DFT results

At the r2SCAN meta-GGA level, MgHgZn2Se4 (P3m1) shows an average electron effective mass of 0.11 mₑ.
At the r2SCAN+D4 level, Sr4CaS5 (I4/mmm) (remark: doubtful) shows an average electron effective mass of 0.42 mₑ.
According to LDA (VWN)+SOC, LiCaAs (P-6m2) (remark: doubtful: the gap is so narrow that the bands may be inverted) has an average electron effective mass of 0.59 mₑ.
At the r2SCAN+rVV10 level, Cu2YBiO6 (R3) (remark: doubtful) shows an average electron effective mass of 1.07 mₑ.
According to HSE06 hybrid DFT, In2Ga3BAs6 (Pmm2) has an average electron effective mass of 0.07 mₑ.
At the r2SCAN meta-GGA level, Li3SeO4F (P-43m) shows an average electron effective mass of 0.73 mₑ.
At the r2SCAN meta-GGA level, Cu3AlGa2O6 (C2/m) shows an average electron effective mass of 0.54 mₑ.
According to DFT (PBEsol), LuScGe2O7 (C2) has an average electron effective mass of 0.45 mₑ.
According to r2SCAN meta-GGA, BaSrWMoO8 (I-4) (remark: doubtful) has an average electron effective mass of 2.77 mₑ.
At the HSE06 hybrid DFT level, ScAlPAs (Cc) shows an average electron effective mass of 1.01 mₑ.
At the HLE16 level, MnAlSi (Pnma) (remark: doubtful) shows an average electron effective mass of 1.46 mₑ.
At the DFT (PBEsol) level, Cd2HgZnS4 (P-4m2) shows an average electron effective mass of 0.09 mₑ.
According to r2SCAN meta-GGA, Cd4ZnS4Se (R3m) has an average electron effective mass of 0.15 mₑ.
According to EV93, Li2PbGeCl6 (R3) (remark: doubtful) has an average electron effective mass of 1.35 mₑ.
At the mBEEF level, SrGeNb2O8 (C2/m) (remark: doubtful) shows an average electron effective mass of 1.94 mₑ.
At the rev-vdW-DF2 level, Be2Mg3Se5 (R3m) shows an average electron effective mass of 0.20 mₑ.